{"compound": "gas-phase DEA reaction CoBr(CO) + e⁻ → Co(CO)⁻ + Br", "method": "PBE0-D3(BJ)//ωB97X-D3(BJ)", "remark": "not checked against measurements", "0 K thermochemical limit for the reaction [eV]": 3.39}
{"compound": "gas-phase dissociative ionization e⁻ + HNEt2 → NEt2⁺ (rearranged) + H + 2 e⁻", "system": "parent molecule: diethylamine", "method": "r2SCAN-D4//ωB97X-D3(BJ)", "0 K thermochemical limit for the reaction [eV]": 8.96}
{"compound": "gas-phase dissociative ionization e⁻ + Nb(NtBu)Cl3 → Nb(NtBu)Cl2⁺ + Cl + 2 e⁻", "method": "B2GP-PLYP-D3(BJ)//ωB97X-D3(BJ)", "remark": "not checked against measurements", "0 K thermochemical limit for the reaction [eV]": 12.12}
{"compound": "the gas-phase dissociative ionization e⁻ + TiCp(OH) → Ti(OH)⁺ + Cp + 2 e⁻", "method": "r2SCAN-D4//ωB97X-D3(BJ)", "remark": "not checked against measurements; an electronic state is unsure", "0 K thermochemical limit for the reaction [eV]": 10.82}
{"compound": "the gas-phase dissociative ionization e⁻ + GeMe3(OMe) → GeMe2(OMe) + CH3⁺ + 2 e⁻", "method": "r2SCAN-D4//ωB97X-D3(BJ)", "remark": "not checked against measurements", "0 K thermochemical limit for the reaction [eV]": 13.27}
{"compound": "the gas-phase dissociative electron attachment e⁻ + GaOI → GaO + I⁻", "method": "r2SCAN-D4//ωB97X-D3(BJ)", "remark": "not checked against measurements", "0 K thermochemical limit for the reaction [eV]": -0.43}
{"compound": "the gas-phase dissociative electron attachment e⁻ + Ga(NCO)2 → Ga(NCO)⁻ + NCO", "method": "CCSD(T)//ωB97X-D3(BJ)", "remark": "not checked against measurements", "0 K thermochemical limit for the reaction [eV]": 1.70}
{"compound": "gas-phase dissociative electron attachment e⁻ + GeMe → Ge + CH3⁻", "method": "B2GP-PLYP-D3(BJ)//ωB97X-D3(BJ)", "remark": "not checked against measurements; an atom's spin-orbit lowering may be too small", "0 K thermochemical limit for the reaction [eV]": 2.61}
{"compound": "reaction NiF2(g) + e⁻ → NiF⁺(g) + F(g) + 2e⁻", "method": "CCSD(T)//ωB97X-D3(BJ)", "remark": "not checked against measurements", "0 K thermochemical limit for the reaction [eV]": 14.45}
{"compound": "the gas-phase ion-pair formation e⁻ + MoCl2(PMe3) → MoCl(PMe3)⁺ + Cl⁻ + e⁻", "method": "B2GP-PLYP-D3(BJ)//ωB97X-D3(BJ)", "remark": "not checked against measurements", "0 K thermochemical limit for the reaction [eV]": 6.99}
{"compound": "gas-phase ion-pair dissociation e⁻ + FeOCl2 → FeOCl⁺ + Cl⁻ + e⁻", "method": "ωB97M-V//ωB97X-D3(BJ)", "remark": "not checked against measurements", "0 K thermochemical limit for the reaction [eV]": 9.10}
{"compound": "gas-phase dissociative electron attachment e⁻ + HfCp(OMe)3 → HfCp(OMe)2⁻ + OCH3", "method": "B2GP-PLYP-D3(BJ)//ωB97X-D3(BJ)", "remark": "not checked against measurements", "0 K thermochemical limit for the reaction [eV]": 4.83}
{"compound": "gas-phase dissociative electron attachment e⁻ + HNsBu2 → CH3CH2CH(CH3)NHC(CH3)CH2CH3⁻ + H", "system": "parent molecule: di-sec-butylamine", "method": "r2SCAN-D4//ωB97X-D3(BJ)", "remark": "not checked against measurements", "0 K thermochemical limit for the reaction [eV]": 3.67}
{"compound": "the gas-phase dissociative ionization e⁻ + tmeda → CH2NMe2⁺ + CH2NMe2 + 2 e⁻", "system": "parent molecule: tetramethylethylenediamine", "method": "r2SCAN-D4//ωB97X-D3(BJ)", "0 K thermochemical limit for the reaction [eV]": 8.33}
{"compound": "gas-phase dissociative electron attachment e⁻ + BBr3(SMe2) → BBr3⁻ + Me2S", "method": "CCSD(T)//ωB97X-D3(BJ)", "remark": "not checked against measurements", "0 K thermochemical limit for the reaction [eV]": -0.07}
{"compound": "gas-phase dissociative electron attachment e⁻ + 4-ClC6H4NH2 → C6H6N⁻ (SMILES Nc1cc[c]cc1) + Cl", "system": "parent molecule: 4-chloroaniline", "method": "CCSD(T)//ωB97X-D3(BJ)", "remark": "not checked against measurements", "0 K thermochemical limit for the reaction [eV]": 3.10}
{"compound": "the gas-phase ion-pair formation e⁻ + GaH3(NMe3) → GaH3⁻ + NMe3⁺ + e⁻", "method": "B2GP-PLYP-D3(BJ)//ωB97X-D3(BJ)", "remark": "not checked against measurements", "0 K thermochemical limit for the reaction [eV]": 8.62}
{"compound": "loss of Cl⁻ from GaClBr on gas-phase electron attachment to leave neutral GaBr", "method": "ωB97M-V//ωB97X-D3(BJ)", "remark": "not checked against measurements", "0 K thermochemical limit for the reaction [eV]": -1.55}
{"compound": "loss of Cl⁻ from MoCl2(NH2) on gas-phase electron attachment to leave neutral MoCl(NH2)", "method": "CCSD(T)//ωB97X-D3(BJ)", "remark": "not checked against measurements", "0 K thermochemical limit for the reaction [eV]": 0.64}
{"compound": "gas-phase dissociative electron attachment e⁻ + In(NEtMe)2 → In(NEtMe)⁻ + NEtMe", "method": "ωB97M-V//ωB97X-D3(BJ)", "remark": "not checked against measurements", "0 K thermochemical limit for the reaction [eV]": 0.53}
{"compound": "gas-phase EI fragmentation pathway AlFCl + e⁻ → AlCl + F⁺ + 2e⁻", "method": "r2SCAN-D4//ωB97X-D3(BJ)", "remark": "not checked against measurements", "0 K thermochemical limit for the reaction [eV]": 22.43}
{"compound": "the gas-phase dissociative ionization e⁻ + SeO2(OH)2 → SeO(OH)2 + O⁺ + 2 e⁻", "method": "r2SCAN-D4//ωB97X-D3(BJ)", "remark": "not checked against measurements", "0 K thermochemical limit for the reaction [eV]": 16.28}
{"compound": "gas-phase dissociative ionization e⁻ + c-C5H10 → C5H9⁺ (SMILES [CH]1CCCC1) + H + 2 e⁻", "system": "parent molecule: cyclopentane", "method": "CCSD(T)//ωB97X-D3(BJ)", "0 K thermochemical limit for the reaction [eV]": 11.26}
{"compound": "gas-phase ion-pair dissociation e⁻ + CHF2Cl → CF2Cl⁺ + H⁻ + e⁻", "method": "PBE0-D3(BJ)//ωB97X-D3(BJ)", "remark": "not checked against measurements", "0 K thermochemical limit for the reaction [eV]": 12.07}
{"compound": "gas-phase dissociative electron attachment e⁻ + Ta(NMe2) → Ta + NMe2⁻", "method": "ωB97M-V//ωB97X-D3(BJ)", "remark": "not checked against measurements; an atom's spin-orbit lowering may be too small", "0 K thermochemical limit for the reaction [eV]": 2.94}
{"compound": "gas-phase DEA reaction SiH2BrI + e⁻ → SiH2I⁻ + Br", "method": "PBE0-D3(BJ)//ωB97X-D3(BJ)", "remark": "not checked against measurements", "0 K thermochemical limit for the reaction [eV]": 1.72}
{"compound": "formation of the SH⁺ fragment ion via e⁻ + Sn(SH) → Sn + SH⁺ + 2e⁻ in the gas phase", "method": "CCSD(T)//ωB97X-D3(BJ)", "remark": "not checked against measurements; an atom's spin-orbit lowering may be too small", "0 K thermochemical limit for the reaction [eV]": 13.28}
{"compound": "fragmentation of a free LuI molecule into Lu⁺ + I⁻ by inelastic electron scattering", "method": "PBE0-D3(BJ)//ωB97X-D3(BJ)", "remark": "not checked against measurements", "0 K thermochemical limit for the reaction [eV]": 6.53}
{"compound": "gas-phase ion-pair formation e⁻ + MoO(OMe) → Mo(OMe)⁺ + O⁻ + e⁻", "method": "r2SCAN-D4//ωB97X-D3(BJ)", "remark": "not checked against measurements", "0 K thermochemical limit for the reaction [eV]": 12.47}
{"compound": "gas-phase DEA reaction ScOBr + e⁻ → ScBr⁻ + O", "method": "ωB97M-V//ωB97X-D3(BJ)", "remark": "not checked against measurements", "0 K thermochemical limit for the reaction [eV]": 5.80}
{"compound": "loss of Br⁻ from MgBr(OH) on gas-phase electron attachment to leave neutral Mg(OH)", "method": "CCSD(T)//ωB97X-D3(BJ)", "remark": "not checked against measurements", "0 K thermochemical limit for the reaction [eV]": 0.92}
{"compound": "gas-phase dissociative ionization e⁻ + GaMe(hfac) → Ga(hfac) + CH3⁺ + 2 e⁻", "system": "hfac: hexafluoroacetylacetonato", "method": "B2GP-PLYP-D3(BJ)//ωB97X-D3(BJ)", "remark": "not checked against measurements", "0 K thermochemical limit for the reaction [eV]": 11.10}